formula & symmetry & method & result \\
\hline
Co2CrGe & P4/mmm, tetragonal & r²SCAN & magnetic moment on the cobalt atom 1.01 Bohr magnetons; magnetic moment on the chromium atom 2.16 Bohr magnetons; magnetic moment on the germanium atom -0.06 Bohr magnetons \\
platinum monobromide & R-3m, rhombohedral & r2SCAN+rVV10 shifted to the HSE06 gap & static refractive index n(0) 3.85; high-frequency relative permittivity 14.8; real part of the complex refractive index at 589 nm 4.33; birefringence in the long-wavelength limit 0.586; optical anisotropy Δn (589 nm) 0.288; photon energy at which the direct absorption coefficient reaches 1 μm⁻¹ 1.37 eV \\